Simulation summary

the TiF$_4$···SiHCl reactant complex on the gas-phase insertion pathway to Ti(SiHClF)F$_3$ (spin-zero state) was studied in ωB97X-D3(BJ), where its r_Ti–F (bond cleaved in the reaction) equals 2.08 angstrom, its Mayer bond order of the reaction's scissile Ti–F bond equals 0.33, its titanium–silicon distance for the bond that the reaction forms equals 3.20 angstrom, its titanium-silicon bond order from Mayer analysis for the bond that the reaction forms equals 0.03, its silicon–fluorine distance for the bond that the reaction forms equals 1.77 angstrom and its silicon-fluorine bond order from Mayer analysis for the bond that the reaction forms equals 0.65.